Simulation summary

Ta₂BeB₆ [#191] / DFT (r2SCAN) / energy of formation: -0.40 eV per atom
Mn₂Nb(CN)₈ [#89] / DFT (r2SCAN) / energy of formation: 0.15 eV per atom
GdMgTl₂ [#123] / DFT (r2SCAN) / energy of formation: -0.33 eV per atom
Cl₂·H₂O [#4] / r²SCAN+D4 / energy of formation: -0.68 eV per atom
KMnBr2Cl2 [R-3] / DFT (PBE) / energy of formation: -1.18 eV per atom
Ta₂O₃Cl₄ [#12] / r²SCAN+rVV10 / energy of formation: -2.33 eV per atom
GdAlF6 [Fm-3m] / DFT (r2SCAN) / energy of formation: -4.08 eV per atom
PbCuSeF [#129] / DFT (r2SCAN) / energy of formation: -1.17 eV per atom
Pt2Sb [I4/mmm] / DFT (r2SCAN) / energy of formation: -0.31 eV per atom
ordered Na₀.₇₅Li₀.₂₅O [#187] / DFT (r2SCAN) / energy of formation: -1.25 eV per atom
LiSbF₆ [#148] / DFT (r2SCAN) / energy of formation: -2.74 eV per atom
LiMnF₄ [#109] / DFT (r2SCAN) / energy of formation: -2.98 eV per atom
NaCuZnTe₂ [#156] / DFT (r2SCAN) / energy of formation: -0.55 eV per atom
LiCo(SO4)2 [P-4] / r²SCAN+U / energy of formation: -1.57 eV per atom
Li₃GaO₃ [#221] / r²SCAN+rVV10 / energy of formation: -2.03 eV per atom
RaBa₂WO₆ [#87] / hybrid DFT (HSE06) / energy of formation: -2.61 eV per atom
Ti₃ZnGa₂Al₄ [#65] / DFT (r2SCAN) / energy of formation: -0.45 eV per atom
Ta2Al3C4 [P63/mmc] / DFT (PBE) / energy of formation: -0.25 eV per atom
OsAlSi [#198], NSP calculation / DFT (PBE) / energy of formation: 0.19 eV per atom
Sr₂H₃(NH₂) [#44] / DFT (r2SCAN) / energy of formation: -0.55 eV per atom
trigonal Te / DFT (PBE) / energy of formation: 0.00 eV per atom [experiment: Te (amorphous): formation enthalpy 2.7 kcal/mol, or 0.117 eV/atom (298 K, relative to crystalline Te)]
cubic Laves phase GdAl₂ / DFT (r2SCAN) / energy of formation: -0.57 eV per atom
Ta5W2Os2Cu [R-3m] / DFT (PBE) / energy of formation: -0.20 eV per atom
Ni5H [I4/m] / DFT (r2SCAN) / energy of formation: 0.04 eV per atom